Computed values

r2SCAN predicts that an O atom (bonded to 2 In and 2 Ga; to 1 In and 2 Ga without the defect; 2.69 Å from the defect) at interstitial H (charge -1; as H on metal; nearest metals Ga at 1.7 Å, Zn at 1.7 Å, In at 3.0 Å, Ga at 3.0 Å and In at 3.2 Å) in amorphous indium gallium zinc oxide with an atomic ratio of In:Ga:Zn = 2:2:1 (remark: such values missed their lab check; a learned potential made the glass; usually not the lowest form at this charge; includes a lasting rearrangement of the glass) has a quadrupole coupling C_Q of ¹⁷O of 3.07 MHz and a field-gradient asymmetry η of 0.64.
LAK on r2SCAN geometries predicts that an O atom (bonded to 2 Ga and 1 Zn; 3.20 Å from the defect) at interstitial H (charge -1; as a hydroxyl; nearest metals Ga at 2.2 Å, Zn at 2.4 Å, Ga at 2.4 Å, In at 2.9 Å and Ga at 3.0 Å) in amorphous-phase InGaZnO₄ (remark: such values missed their lab check; a learned potential made the glass; metals trap two of the electrons, and in HSE06 such forms are almost never as stable as charge +1; includes a lasting rearrangement of the glass; the sign means little, as η is near 1) has a quadrupole coupling C_Q of ¹⁷O of -3.93 MHz.
r2SCAN gives an O atom (bonded to 2 In and 1 Ga; to 3 In and 1 Ga without the defect; 2.85 Å from the defect) at interstitial H (charge -1; as a hydroxyl; nearest metals Ga at 2.5 Å, In at 2.6 Å, In at 2.8 Å, In at 2.9 Å and In at 3.0 Å) in amorphous In-Ga oxide (In:Ga = 1:1) (remark: such values missed their lab check; a learned potential made the glass; metals trap two of the electrons, and in HSE06 such forms are almost never as stable as charge +1; includes a lasting rearrangement of the glass) a quadrupole coupling C_Q of ¹⁷O of 5.52 MHz and a field-gradient asymmetry η of 0.55.
HSE06 on r2SCAN geometries gives an O atom (bonded to 1 In and 2 Ga at 1.82 to 2.14 Å) in amorphous In-Ga-Zn oxide (In:Ga:Zn = 2:1:1) (defect-free, quenched sample 4) (remark: such values missed their lab check; a learned potential made the glass) a quadrupole coupling C_Q of ¹⁷O of 5.97 MHz.
r2SCAN gives an O atom (bonded to 4 Zn; 3.02 Å from the defect) at an O vacancy holding one H (charge -1; as H on metal; the missing O was bonded to 4 Zn; nearest metals Zn at 1.6 Å, Zn at 1.8 Å, Zn at 1.9 Å, Zn at 2.1 Å and Zn at 2.9 Å) in amorphous Ga-Zn oxide (Ga:Zn = 1:2) (remark: such values missed their lab check; a learned potential made the glass; it may ionize in a larger cell; metals trap two of the electrons, and in HSE06 such forms are almost never as stable as charge +1; the sign means little, as η is near 1) a quadrupole coupling C_Q of ¹⁷O of -2.44 MHz and a field-gradient asymmetry η of 0.90.
r2SCAN gives an O atom (bonded to 4 In; 2.58 Å from the defect) at an O vacancy (charge +2; the missing O was bonded to 4 In; nearest metals In at 2.0 Å, In at 2.3 Å, In at 2.4 Å, In at 2.4 Å and Ga at 3.3 Å) in amorphous indium gallium zinc oxide with an atomic ratio of In:Ga:Zn = 3:1:2 (remark: such values missed their lab check; a learned potential made the glass; includes a lasting rearrangement of the glass) a quadrupole coupling C_Q of ¹⁷O of -2.84 MHz and a field-gradient asymmetry η of 0.37.
HSE06 on r2SCAN geometries predicts that an O atom (bonded to 3 In and 1 Zn; 3.57 Å from the defect) at interstitial H (charge -1; as a hydroxyl; nearest metals In at 2.7 Å, In at 2.7 Å, In at 2.9 Å, In at 3.1 Å and Zn at 3.1 Å) in non-crystalline In-Zn oxide of metal composition In:Zn = 1:1 (remark: such values missed their lab check; a learned potential made the glass; it may ionize in a larger cell; metals trap two of the electrons, and in HSE06 such forms are almost never as stable as charge +1; includes a lasting rearrangement of the glass) has a quadrupole coupling C_Q of ¹⁷O of 2.27 MHz.
LAK on r2SCAN geometries predicts that an O atom (bonded to 4 In; 3.32 Å from the defect) at an O vacancy holding two H (charge +2; as one H on metal and a hydroxyl; the missing O was bonded to 2 In and 2 Zn; nearest metals In at 2.0 Å, Zn at 2.1 Å, In at 2.7 Å, Zn at 3.3 Å and Zn at 3.4 Å) in amorphous In-Zn oxide (In:Zn = 2:1) (remark: such values missed their lab check; a learned potential made the glass) has a quadrupole coupling C_Q of ¹⁷O of -2.25 MHz.
HSE06 on r2SCAN geometries predicts that an O atom (bonded to 1 In and 3 Zn; 3.45 Å from the defect) at an O vacancy (charge 0; the missing O was bonded to 2 In and 2 Zn; nearest metals Zn at 1.5 Å, In at 1.9 Å, In at 2.4 Å, Zn at 2.6 Å and Zn at 3.0 Å) in non-crystalline In-Zn oxide of metal composition In:Zn = 1:3 (remark: such values missed their lab check; a learned potential made the glass; it may ionize in a larger cell; includes a lasting rearrangement of the glass) has a quadrupole coupling C_Q of ¹⁷O of 2.22 MHz.
HSE06 on r2SCAN geometries gives an O atom (bonded to 3 In and 1 Zn; 3.90 Å from the defect) at an O vacancy holding one H (charge +1; as H on metal; the missing O was bonded to 3 In and 1 Ga; nearest metals In at 2.2 Å, In at 2.2 Å, In at 2.3 Å, Ga at 2.4 Å and In at 3.1 Å) in amorphous In-Ga-Zn oxide (In:Ga:Zn = 4:1:1) (remark: such values missed their lab check; a learned potential made the glass) a quadrupole coupling C_Q of ¹⁷O of 1.56 MHz.
HSE06 on r2SCAN geometries predicts that an O atom (bonded to 2 In, 1 Ga and 1 Zn; 3.96 Å from the defect) at interstitial H (charge +1; as a hydroxyl; nearest metals Ga at 2.3 Å, Zn at 2.4 Å, Zn at 2.5 Å, Zn at 2.6 Å and In at 3.1 Å) in amorphous indium gallium zinc oxide with an atomic ratio of In:Ga:Zn = 1:1:2 (remark: such values missed their lab check; a learned potential made the glass) has a quadrupole coupling C_Q of ¹⁷O of 4.02 MHz.
r2SCAN with semicore states gives an O atom (bonded to 1 In, 1 Ga and 1 Zn at 1.82 to 2.05 Å) in amorphous In-Ga-Zn oxide (In:Ga:Zn = 1:3:2) (defect-free, quenched sample 3) (remark: such values missed their lab check; a learned potential made the glass) a quadrupole coupling C_Q of ¹⁷O of 4.56 MHz.